First-principles data

[r2SCAN with HSE06 band edges] Ga₃AlP₄ (P4̄3m, #215), point defect Cᵢ, ordered alloy (remark: a lower state may be missing): q_min (lowest stable charge state) = -1 e
[RPBE//r2SCAN+rVV10] initially adsorbate-free 4H-SiC(112̄0) bearing 14.9 adsorbed HF per nm², 1.07 nm² supercell (remark: a rebuilt layer, which a real surface needn't reach; r2SCAN+rVV10 missed its lab check on level shifts): ΔE_vac vs. the unmodified surface (referenced to the potential deep in the slab) = 0.49 eV
[LAK on r2SCAN geometries] amorphous phase of In-Ga-Zn-O with 5:1:3 cation stoichiometry, O atom (bonded to 2 In and 1 Ga; 3.24 Å from the defect) at an O vacancy with one H 3.0 Å away (charge -1; as H on metal; the missing O was bonded to 1 Ga and 2 Zn; the metals nearest to the vacant site are Ga at 1.6 Å, Zn at 1.7 Å, Zn at 2.0 Å, Zn at 3.0 Å and Zn at 3.2 Å) (remark: such values missed their lab check; a learned potential made the glass; it may ionize in a larger cell; metals trap two of the electrons, and in HSE06 such forms are almost never as stable as charge +1; the sign means little, as η is near 1): C_Q(¹⁷O) = -4.28 MHz
[r2SCAN ΔSCF on HSE06 geometries] non-crystalline Al₂O₃ layer over a non-crystalline InGa₃Zn₂O₈ underlayer, O atom (bonded to 1 O at 1.48 Å and 2 In at 2.07 to 2.44 Å; 2.8 Å from the defect's centre; 5.8 Å into the amorphous InGa3Zn2O8 from the other interface) at interstitial O (charge 0; 6.4 Å into the amorphous InGa3Zn2O8 from the interface) in a stack (remark: atoms' shifts narrowly missed their lab check; one small model of the interface; includes a wider rearrangement of the stack; atoms move off their sites; a final state kept from drawing electrons into an empty level): O 1s CLS vs. mean BE inside defect-free a-InGa₃Zn₂O₈ = 1.48 eV
[PBE0-D3(BJ)/SMD//B3LYP-D4] aqueous cleavage of the Si-O bond of Si(OSi(OH)3)2(OH)-OSi(OH)3 (a cluster model of SiO2) by H3PO4, 3 additional explicit water molecules, 1 M etchant, associative mechanism (remark: this method missed its lab check; the change with temperature is unreliable): log10 of the pseudo-first-order Eyring rate constant per bond in s⁻¹ at 80 °C and 1 mol/L etchant = 1.0, log10 of the pseudo-first-order Eyring rate constant per bond in s⁻¹ at 160 °C and 1 mol/L etchant = 0.7
[HSE06-D3(BJ)//r2SCAN+rVV10] bare Si(001) slab with 2×1 surface periodicity, reaction GeH3SiH3(g) → GeH2SiH3* + H* (dissociative adsorption) at facing atoms of two dimer rows (bare Si and bare Si), cell area 2.36 nm² (remark: a state with two lone dangling bonds may have a lower, spin-polarized form; its k-points omit Γ, so the gap may be too wide): theoretical thin-slab band gap including surface states with the products adsorbed = 0.94 eV
[HISS] Ge on Si's site near the interface of pseudomorphic Si0.75Ge0.25 on Si(001), 7.5 Å into the Si from interface 1, at a site bonded to 4 Si, Fermi level at the VBM of Si0.75Ge0.25, against Ge and Si (remark: one site in one model; not checked against measurements): ΔE_f, charge state 0 = 0.01 eV
[HSE06] rutile SnO2 (P42/mnm), In on Sn's site, charge +1, spin 1, about C2v symmetry, nucleus: Sn with 6 O at 2.04 to 2.07 Å, 4.76 Å from the atom with the most spin, mean of 2 alike (remark: the isotropic part lacks core polarization): isotropic component of the tin-119 hyperfine tensor = 5.31 MHz, A_dip(¹¹⁹Sn) (A∥ = A_iso + 2A_dip) = 0.13 MHz
[binary-encounter-Bethe (BEB) theory on G0W0 levels//ωB97X-D3(BJ)] gaseous AlCl2(PH3), name: dichloro(phosphine)aluminium (remark: not checked against measurements): energy of the electron-impact ionisation cross-section maximum = 61 eV
[LC-ωPBE-D3(BJ)/SMD//B3LYP-D4] the aqueous cleavage of the Ti-N bond of Ti(OOH)(OH)2-NHTi(OH)3 (a cluster model of titanium nitride in peroxide) by HCl, 3 further explicit waters, etchant at 1 mol/L, its parts already together, a path on which the metal first binds the new group (remark: this method missed its lab check; includes the metal's uptake of water; the metal may hold too few waters; forms with a further bridge, which can be much lower, were left out): Gibbs free energy of the reactant complex relative to the separated reactants at 25 °C = -57.9 kJ mol⁻¹, relative Gibbs energy of TS1 (Ti-Cl formation, 25 °C, separated reactants taken as zero) = -24.4 kJ mol⁻¹, relative Gibbs energy ΔG of the intermediate (bond uncleaved, incoming non-water group bound to the metal, 25 °C, separated reactants as zero) = -30.7 kJ mol⁻¹, ΔG of the product complex vs. separated reactants (25 °C) = -111.5 kJ mol⁻¹
[HSE06] wurtzite aluminium nitride, point defect Na_Al, charge +2, spin 1, about C3v symmetry, nucleus: Na with 4 N at 2.21 to 2.28 Å, part of the defect, 2.21 Å from the atom with the most spin (remark: the ground state is unsure; may be spin-contaminated): ²³Na quadrupolar coupling constant C_Q = 0.54 MHz, η = 0.00, net spin within the atom's Voronoi cell = 0.084 electrons, site-projected net spin of s character (PAW sphere) = 0.017 electrons, PAW-sphere p spin population of the atom = 0.020 electrons
[PW6B95-D3(BJ)//ωB97X-D3(BJ)] initial complex formed between Ru(OH)Cl₃ and H₂O in the gas phase before protolytic cleavage to Ru(OH)₂Cl₂ and HCl, multiplicity: singlet (remark: not checked against measurements): enthalpy change from the free reactants at 298 K = -80.9 kJ mol⁻¹
[binary-encounter-Bethe (BEB) theory on G0W0 levels//ωB97X-D3(BJ)] gaseous InI2, name: indium diiodide (remark: this method missed its lab check): peak total electron-impact ionisation cross-section = 15.7 Å²
[rev-vdW-DF2] AbbA BaC-stacked antiparallel bilayer of CdI₂-type ZnBr₂ on GaSe, stacking listed bottom to top, anions in uppercase, layers strained to a common in-plane lattice constant (remark: not checked against measurements): electrostatic potential offset between vacuum plateaus (top minus bottom) = 65.1 mV, ω_shear (rigid layers) = 12.7 cm-1, ω_LBM (rigid layers) = 26.8 cm-1
[r2SCAN-D4/SMD//B3LYP-D4] Si–O bond-breaking reaction of the OH⁻ anion with the tin silicate cluster SiF₃-OSn(OH)₃ in water, microsolvated by 3 extra waters, 1 mol/L etchant, associative route, not the most favorable path found (remark: this method missed its lab check; the metal has fewer neighbors than in many solids, so may react far more easily than its film; the metal may hold too few waters; forms with a further bridge, which can be much lower, were left out): Gibbs free energy barrier at 25 °C (largest rise from the reactants or any preceding minimum) = 25.4 kJ mol⁻¹
[HSE06] baddeleyite-type hafnium(IV) oxide, (Sn_Hf–Nᵢ) defect complex, charge 0, spin 1/2, about C1 symmetry, nucleus: Sn with 5 O at 2.02 to 2.14 Å and 1 N at 2.09 Å, part of the defect, 2.09 Å from the atom with the most spin: net spin within the atom's Voronoi cell = -0.003 electrons, site-projected net spin of s character (PAW sphere) = -0.005 electrons, PAW-sphere p spin population of the atom = -0.003 electrons, d-projected spin magnetization within the atom's PAW sphere = 0.002 electrons, atomic f spin population ρ_f (PAW sphere) = 0.002 electrons
[r2SCAN] amorphous In-Ga-O with In:Ga = 2:1, O atom (bonded to 3 In and 1 Ga; 2.59 Å from the defect) (the higher in coupling of 2 such) at an O vacancy holding two H (charge 0; as two H on metals; the missing O was bonded to 1 In and 2 Ga; nearest metals Ga at 1.9 Å, Ga at 2.0 Å, In at 2.5 Å, In at 3.1 Å and In at 3.3 Å) (remark: such values missed their lab check; a learned potential made the glass): C_Q(¹⁷O) = 1.46 MHz, quadrupole asymmetry parameter η = 0.46
[HSE06 on r2SCAN+rVV10 geometries] B3 (zinc blende) GaN containing 18.8 at.% substitutional Mg (cation-site basis) and 6.25% compensating V_N (N-site basis), zero external stress, random alloy modelled by one Ga₃₉Mg₉N₄₅ SQS (remark: not checked against measurements): energy referenced to the wurtzite polymorph = 44.9 meV per formula unit
[r2SCAN molecular dynamics] clean NiAl(110), recoil ejection of Ni from the surface, outward kick perpendicular to the surface on the Ni atom (4 Ni-Ni plus 6 Ni-Al surface bonds, 0.17 Å below the top atom), 0.92 nm² supercell at 0 K (remark: not checked against measurements): estimated outward translational energy of the desorbed Ni atom after a recoil of 6.227 eV = 0.01 eV, estimated outward translational energy of the desorbed Ni atom after a recoil of 6.569 eV = 0.33 eV, estimated outward translational energy of the desorbed Ni atom after a recoil of 8.647 eV = 2.42 eV
[RPBE on r2SCAN geometries] hafnium(III) nitride (Fm3̄m, #225), Os diffusing by the vacancy mechanism, substitutional on the N site, paired with V_N (remark: not checked against measurements): impurity–vacancy binding energy (positive if attractive) = 0.07 eV
[r2SCAN with half a core hole] amorphous In-Ga-O with In:Ga = 1:5, O atom (of a hydroxyl; neighbours Ga at 1.90 Å (which has 4 O), Ga at 2.06 Å (5 O); H at 0.977 Å; 0.98 Å from the defect) at interstitial H (charge +1; as a hydroxyl; nearest metals Ga at 2.4 Å, Ga at 2.6 Å, Ga at 2.9 Å, Ga at 2.9 Å and In at 3.1 Å) (remark: such values missed their lab check; a learned potential made the glass; includes a lasting rearrangement of the glass): O K-edge onset energy relative to that of the same atom in the defect-free cell = 2.06 eV, shift of the intensity-weighted mean energy of the O K-edge absorption vs. the same atom with the defect absent = 1.59 eV
[RPBE//r2SCAN+rVV10] (110) face of rutile TiO₂ without adsorbates, reaction Ti* + 2 B(CH3)3(g) → [2 B in Ti's place, with 2 CH3 adsorbed]* + Ti(CH3)4(g) at a top Ti atom (originally bonded to 5 O), 1.15 nm² supercell (remark: not checked against measurements; a state may be metastable; sensitive to the slab's thickness): conversion energy ΔE_conv = 2.94 eV
[ωB97M-V//ωB97X-D3(BJ)] gas-phase dissociation TaCl2(OH)⁻ (rearranged) → TaCl2 + OH⁻ (remark: not checked against measurements; a ground state's spin is unsure): 0 K dissociation energy = 4.74 eV
[LAK on r2SCAN geometries] amorphous Ga-Zn-O with Ga:Zn = 1:2, Zn atom (bonded to 4 O; 3.63 Å from the defect) at interstitial H (charge -1; as H on metal; nearest metals Ga at 1.6 Å, Ga at 2.4 Å, Zn at 3.0 Å, Zn at 3.2 Å and Zn at 3.3 Å) (remark: such values missed their lab check; a learned potential made the glass; usually not the lowest form at this charge; includes a lasting rearrangement of the glass): ⁶⁷Zn quadrupolar coupling constant C_Q = 33.6 MHz
[dielectric-dependent r2SCAN hybrid on r2SCAN geometries] aluminium arsenide (F4̄3m, #216), Zn_Al substitutional defect at a 90° Shockley partial with Al core, Burgers vector 1/6⟨112⟩, line along ⟨110⟩, glide plane (111), core structure: glide set, with the double-period reconstruction, one defect per 16.1 Å of line (remark: the same calculation in r2SCAN missed its lab check in Si; includes the potential of a charged line, which depends on the cell): segregation energy from the bulk (charge state -1) to the dislocation core (charge state +1), Fermi level at mid-gap, sign chosen so that positive means attraction = 0.82 eV
[r2SCAN-D4//ωB97X-D3(BJ)] bimolecular gas-phase abstraction step CH₃ + IrCl(CO)₃ → CH₃Cl + Ir(CO)₃ (remark: the same calculation in ωB97M-V missed its lab check on transition metals' reaction enthalpies; strong spin-orbit coupling is left out): ΔH_r(T = 298 K) = 42.1 kJ mol⁻¹
[r2SCAN] amorphous phase of In-Ga-Zn-O with 1:3:2 cation stoichiometry, O atom (bonded to 1 In, 1 Ga and 2 Zn; 3.38 Å from the defect) at an O vacancy holding one H (charge +1; as H on metal; the missing O was bonded to 2 In, 1 Ga and 1 Zn; nearest metals In at 2.0 Å, Zn at 2.1 Å, In at 2.4 Å, Ga at 3.0 Å and Ga at 3.3 Å) (remark: not checked against measurements; a learned potential made the glass; without the cell's charged background, about 0.2 eV higher per unit of positive charge; with the core hole its sign may differ): initial-state ΔBE(O 1s) vs. the O mean in the defect-free film = 0.43 eV, O 1s binding energy shift in the initial-state approximation, relative to the same atom without the defect = 0.11 eV
[r2SCAN] amorphous In-Ga-Zn oxide (In:Ga:Zn = 3:1:2), Zn atom (bonded to 4 O; 3.92 Å from the defect) at interstitial H (charge -1; as H on metal; nearest metals In at 1.8 Å, Zn at 2.0 Å, Ga at 2.7 Å, In at 2.8 Å and Zn at 2.9 Å) (remark: such values missed their lab check; a learned potential made the glass; usually not the lowest form at this charge; includes a lasting rearrangement of the glass): ⁶⁷Zn quadrupolar coupling constant C_Q = -20.1 MHz, quadrupole asymmetry parameter η = 0.72
[HSE06] sapphire (aluminum(III) oxide), (Ge_Al–V_O) defect complex, total magnetic moment 1 μB for q = +2 and 0 μB for q = +1 (remark: one charge is never the lowest (negative U); such values missed their lab check): 0 K emission peak width (FWHM) for capture of a CBM electron by the +2 charge state = 0.65 eV
[ωB97M-V/C-PCM//B3LYP-D4] aqueous Ge–O bond hydrolysis in the SiGe oxide cluster model Ge(OH)₃-OSiH₃, +2 explicit H2O, pure H2O, associative (remark: this method missed its lab check): Gibbs free energy barrier at 25 °C (largest rise from the reactants or any preceding minimum) = 69.5 kJ mol⁻¹, log10 of the reaction rate per bond in 1/s from the Eyring equation for pure water at 25 °C = 0.6
[r2SCAN-D4//ωB97X-D3(BJ)] bound product complex of Cu(acac)2 reacting with SiH₂I₂ in the gas phase to Cu(acac)I and SiH₂IOC(CH₃)(CHC(CH₃)(O)), doublet; acac: acetylacetonate (remark: not checked against measurements): enthalpy change from the free reactants at 298 K = -71.0 kJ mol⁻¹
[LAK ΔSCF on r2SCAN geometries] amorphous form of InGaZnO₄, In atom (with a share of the trapped electrons; neighbours O at 2.07, 2.22 and 2.28 Å; nearest metal Zn at 3.05 Å; 2.08 Å from the defect) at an O vacancy holding one H (charge -1; as H on metal; the missing O was bonded to 3 In and 1 Zn; nearest metals In at 2.1 Å, In at 2.1 Å, In at 2.4 Å, Zn at 2.4 Å and Zn at 3.0 Å) (remark: not checked against measurements; a learned potential made the glass; it may ionize in a larger cell; metals trap two of the electrons, and in HSE06 such forms are almost never as stable as charge +1; without the cell's charged background, about 0.2 eV higher per unit of positive charge): E_B(In 3d) − ⟨E_B(In 3d, defect-free film)⟩ = -1.22 eV